1. rhombohedral antimony tritelluride, molybdenum on the antimony site, dopant-favourable growth limit, (Δμ_Mo, Δμ_Sb) = (-0.48, 0) eV with respect to the elements: r2SCAN+rVV10 with HSE06 band edges (remark: an unsure finite-size correction; a lower state may be missing; not checked against measurements) formation energy E_f of the defect with charge -1 for a Fermi level at the top of the valence band 2.14 eV
2. ZnInGaO₄ (indium gallium zinc oxide) in No. 160, nitrogen on the oxygen site, Wyckoff site 3a, coordination number 3 with Ga ligands, mean distance 1.91 Å, optimal growth conditions for this dopant, elemental-referenced chemical potentials -1.03 eV (N) and -3.07 eV (O): r2SCAN with HSE06 band edges (remark: not converged with the cell's size; not checked against measurements) formation energy E_f of the defect with charge +1 for a Fermi level at the top of the valence band 1.66 eV
3. 4H-silicon carbide, cobalt on the carbon site, Wyckoff site 2a, coordination number 4 with Si ligands, mean distance 1.89 Å, optimal growth conditions for this dopant, elemental-referenced chemical potentials -0.4 eV (Co) and 0 eV (C): r2SCAN with HSE06 band edges (remark: an unsure finite-size correction; not checked against measurements) formation energy E_f of the defect with charge +3 for a Fermi level at the top of the valence band 2.93 eV
4. rutile titania in No. 136, lithium on the titanium site, dopant-favourable growth limit, (Δμ_Li, Δμ_Ti) = (-3.1, -7.76) eV with respect to the elements: r2SCAN with HSE06 band edges (remark: not checked against measurements) formation energy E_f of the defect with charge +1 for a Fermi level at the top of the valence band 4.07 eV, formation energy E_f of the defect with charge 0 for a Fermi level at the top of the valence band 4.53 eV, formation energy E_f of the defect with charge -3 for a Fermi level at the top of the valence band 6.32 eV, defect formation energy E^f for a mid-gap Fermi level 1.25 eV
5. cubic cerium(IV) oxide, interstitial carbon, dopant-favourable growth limit, μ_C − μ_C(elemental) = 0 eV: r2SCAN with HSE06 band edges (remark: a lower state may be missing; not checked against measurements) formation energy E_f of the defect with charge +4 for a Fermi level at the top of the valence band -6.10 eV, formation energy E_f of the defect with charge +3 for a Fermi level at the top of the valence band -3.79 eV, formation energy E_f of the defect with charge +1 for a Fermi level at the top of the valence band 1.70 eV, formation energy E_f of the defect with charge 0 for a Fermi level at the top of the valence band 4.44 eV, defect formation energy E^f for a mid-gap Fermi level 1.15 eV
6. rutile SnO2 in P42/mnm, interstitial As, with the pure elements as reservoirs: hybrid DFT (HSE06) (remark: a lower state may be missing; an unsure finite-size correction; not checked against measurements) formation energy E_f of the defect with charge +5 for a Fermi level at the top of the valence band -5.65 eV
7. Al7BN8 in Cm, Mg on B's site, an ordered alloy, in the growth that favours it most, with chemical potentials relative to the elements of -0.85 eV for Mg and -1.72 eV for B: r2SCAN with HSE06 band edges + a polaron self-interaction correction (remark: the host itself is unstable; the chemical potentials are unsure; not converged with the cell's size; not checked against measurements) formation energy E_f of the defect with charge 0 for a Fermi level at the top of the valence band -0.54 eV
8. ScAl₇N₈ in No. 8, silver on the scandium site, ordered alloy, at the chemical-potential limit that minimizes the defect formation energy, μ_Ag = 0 eV and μ_Sc = -3.33 eV referenced to the elements: r2SCAN with HSE06 band edges (remark: the host itself is unstable; the chemical potentials are unsure; an unsure finite-size correction; not checked against measurements) formation energy E_f of the defect with charge +4 for a Fermi level at the top of the valence band 3.60 eV, formation energy E_f of the defect with charge -3 for a Fermi level at the top of the valence band 16.13 eV
9. t-zirconium oxide, manganese on the zirconium site, dopant-favourable growth limit, (Δμ_Mn, Δμ_Zr) = (-2.88, -7.84) eV with respect to the elements: r2SCAN with HSE06 band edges (remark: the defect may not keep this charge in a larger cell; not checked against measurements) formation energy E_f of the defect with charge -3 for a Fermi level at the top of the valence band 12.94 eV
10. cubic gallium(III) arsenide, interstitial sodium, dopant-favourable growth limit, μ_Na − μ_Na(elemental) = -0.61 eV: r2SCAN with HSE06 band edges + a hydrogenic model with r2SCAN's band mass (remark: a lower state may be missing; not checked against measurements) formation energy E_f of the defect with charge 0 for a Fermi level at the top of the valence band 1.90 eV
11. zircon (ZrSiO₄), erbium on the zirconium site, dopant-favourable growth limit, (Δμ_Er, Δμ_Zr) = (-8.44, -9.29) eV with respect to the elements: r2SCAN with HSE06 band edges (remark: the guest's 4f shell is frozen; not checked against measurements) formation energy E_f of the defect with charge +1 for a Fermi level at the top of the valence band 2.27 eV, formation energy E_f of the defect with charge -1 for a Fermi level at the top of the valence band 2.90 eV, defect formation energy E^f for a mid-gap Fermi level -0.33 eV
12. rocksalt magnesia, rhenium on the magnesium site, dopant-favourable growth limit, (Δμ_Re, Δμ_Mg) = (0, -3.48) eV with respect to the elements: r2SCAN with HSE06 band edges (remark: an unsure finite-size correction; not checked against measurements) formation energy E_f of the defect with charge +4 for a Fermi level at the top of the valence band -5.68 eV, formation energy E_f of the defect with charge +3 for a Fermi level at the top of the valence band -5.28 eV
13. Cu2O in Pn-3m, interstitial H, in the growth that favours it most, with chemical potentials relative to the elements of -0.78 eV for H: r2SCAN with HSE06 band edges (remark: not checked against measurements) formation energy E_f of the defect with charge +1 for a Fermi level at the top of the valence band 0.85 eV, formation energy E_f of the defect with charge 0 for a Fermi level at the top of the valence band 1.74 eV, formation energy E_f of the defect with charge -1 for a Fermi level at the top of the valence band 3.39 eV, defect formation energy E^f for a mid-gap Fermi level 1.74 eV
14. monoclinic hafnium dioxide, interstitial fluorine, dopant-favourable growth limit, μ_F − μ_F(elemental) = -2.79 eV: r2SCAN with HSE06 band edges (remark: a lower state may be missing; the guest may have taken a host atom's site; not checked against measurements) formation energy E_f of the defect with charge +1 for a Fermi level at the top of the valence band 0.78 eV
15. zincblende indium(III) phosphide in No. 216, arsenic on the indium site, dopant-favourable growth limit, (Δμ_As, Δμ_In) = (-0.02, -0.71) eV with respect to the elements: r2SCAN+rVV10 with HSE06 band edges (remark: not checked against measurements) formation energy E_f of the defect with charge +2 for a Fermi level at the top of the valence band 0.36 eV, formation energy E_f of the defect with charge +1 for a Fermi level at the top of the valence band 0.83 eV, formation energy E_f of the defect with charge 0 for a Fermi level at the top of the valence band 1.68 eV, formation energy E_f of the defect with charge -1 for a Fermi level at the top of the valence band 3.53 eV, defect formation energy E^f for a mid-gap Fermi level 1.54 eV
16. zincblende aluminum arsenide, barium on the aluminum site, dopant-favourable growth limit, (Δμ_Ba, Δμ_Al) = (-2.64, -1.1) eV with respect to the elements: r2SCAN with HSE06 band edges (remark: not converged with the cell's size; not checked against measurements) formation energy E_f of the defect with charge +1 for a Fermi level at the top of the valence band 2.71 eV, formation energy E_f of the defect with charge 0 for a Fermi level at the top of the valence band 3.39 eV, formation energy E_f of the defect with charge -1 for a Fermi level at the top of the valence band 4.63 eV, defect formation energy E^f for a mid-gap Fermi level 3.39 eV
17. B4 zinc(II) oxide, scandium on the zinc site, dopant-favourable growth limit, (Δμ_Sc, Δμ_Zn) = (-4.73, 0) eV with respect to the elements: r2SCAN with HSE06 band edges (remark: not checked against measurements) formation energy E_f of the defect with charge +1 for a Fermi level at the top of the valence band -1.89 eV, defect formation energy E^f for a mid-gap Fermi level -0.62 eV
18. orthorhombic lead zirconium oxide, aluminum on the lead site, at the 4h position surrounded by 8 O atoms at 2.73 Å on average, optimal growth conditions for incorporation there, with Al and Pb chemical potentials of -4.53 and 0 eV referenced to the pure elements: r2SCAN with HSE06 band edges (remark: not checked against measurements) formation energy E_f of the defect with charge +1 for a Fermi level at the top of the valence band 0.05 eV, formation energy E_f of the defect with charge -1 for a Fermi level at the top of the valence band 7.69 eV, defect formation energy E^f for a mid-gap Fermi level 1.97 eV
19. alpha-arsenic(III) telluride in No. 12, germanium on the arsenic site, 4i site, CN = 6 (Te), d_avg = 2.87 Å, optimal growth limit for incorporation, with μ_Ge − μ_Ge(elemental) = -0.14 eV and μ_As − μ_As(elemental) = -0.02 eV: r2SCAN+rVV10 with HSE06 band edges (remark: not checked against measurements) formation energy E_f of the defect with charge +1 for a Fermi level at the top of the valence band 0.33 eV, formation energy E_f of the defect with charge 0 for a Fermi level at the top of the valence band 0.48 eV, formation energy E_f of the defect with charge -1 for a Fermi level at the top of the valence band 0.57 eV, defect formation energy E^f for a mid-gap Fermi level 0.19 eV
20. c-boron phosphide, yttrium on the boron site, dopant-favourable growth limit, (Δμ_Y, Δμ_B) = (-3.71, -0.92) eV with respect to the elements: r2SCAN with HSE06 band edges (remark: not converged with the cell's size; not checked against measurements) formation energy E_f of the defect with charge +2 for a Fermi level at the top of the valence band 6.68 eV, formation energy E_f of the defect with charge +1 for a Fermi level at the top of the valence band 7.00 eV, formation energy E_f of the defect with charge 0 for a Fermi level at the top of the valence band 7.96 eV, defect formation energy E^f for a mid-gap Fermi level 7.96 eV
21. 3R-molybdenum(IV) sulfide in No. 160, rhenium on the molybdenum site, growth conditions Δμ_Re = 0 eV and Δμ_Mo = 0 eV, measured from the elemental solids or gases: r2SCAN+rVV10 with HSE06 band edges (remark: not checked against measurements) formation energy E_f of the defect with charge +1 for a Fermi level at the top of the valence band 0.94 eV, formation energy E_f of the defect with charge 0 for a Fermi level at the top of the valence band 2.13 eV, defect formation energy E^f for a mid-gap Fermi level 1.65 eV
22. hexagonal lanthanum(III) oxide in No. 164, hydrogen on the oxygen site, Wyckoff 1a site with 6 La + 6 O neighbours, mean distance 2.94 Å, chemical potentials set to the elemental phases: hybrid DFT (HSE06) (remark: not checked against measurements) formation energy E_f of the defect with charge 0 for a Fermi level at the top of the valence band 5.59 eV
23. rutile magnesium fluoride in No. 136, hafnium on the magnesium site, dopant-favourable growth limit, (Δμ_Hf, Δμ_Mg) = (0, -1.28) eV with respect to the elements: r2SCAN with HSE06 band edges (remark: not checked against measurements) formation energy E_f of the defect with charge +1 for a Fermi level at the top of the valence band -4.54 eV, formation energy E_f of the defect with charge 0 for a Fermi level at the top of the valence band 3.84 eV, formation energy E_f of the defect with charge -1 for a Fermi level at the top of the valence band 12.81 eV, formation energy E_f of the defect with charge -2 for a Fermi level at the top of the valence band 22.94 eV
24. diamond (carbon), substitutional hydrogen atom, dopant-favourable growth limit, (Δμ_H, Δμ_C) = (-0.71, 0.12) eV with respect to the elements: r2SCAN with HSE06 band edges (remark: not checked against measurements) formation energy E_f of the defect with charge +1 for a Fermi level at the top of the valence band 5.43 eV, formation energy E_f of the defect with charge 0 for a Fermi level at the top of the valence band 6.12 eV, formation energy E_f of the defect with charge -1 for a Fermi level at the top of the valence band 8.65 eV, defect formation energy E^f for a mid-gap Fermi level 6.00 eV